First-principles data

Au3TaTe4 (P-43m), (100) surface, ending in half a plane of Au over 2 Te
functional: r²SCAN+rVV10
Δz of surface Au (positive away from the slab center): -0.38 angstrom

PtCa₂O₄(100) surface (#55), O termination above O and Ca
functional: r2SCAN meta-GGA
Δz of surface O (positive away from the slab center): -0.15 angstrom

Pb₂KBr₅(112) surface (#140), half a plane of Br termination above Br
functional: r²SCAN+rVV10
Δz of surface Br (positive away from the slab center): 0.06 angstrom

Ti₆O(101̄0) surface (#163), Ti₄O termination above 4 Ti
functional: r2SCAN meta-GGA
Δz of surface O (positive away from the slab center): 0.02 angstrom

AuLaSe₂(100) surface (#57), half a plane of Au termination above Se
functional: r²SCAN+rVV10
Δz of surface Au (positive away from the slab center): -0.28 angstrom

barite-type PbSO₄(101) surface, Pb termination above 2 O
functional: r2SCAN meta-GGA
Δz of surface Pb (positive away from the slab center): -0.37 angstrom

Sn₃Ga₂La₃(110) surface (#63), Sn termination above Sn and 2 La
functional: r2SCAN meta-GGA
Δz of surface Sn (positive away from the slab center): 0.13 angstrom

NbZnAl (Imma), (110) surface, ending in half a plane of Nb over ZnAl
functional: r2SCAN meta-GGA
Δz of surface Nb (positive away from the slab center): -0.35 angstrom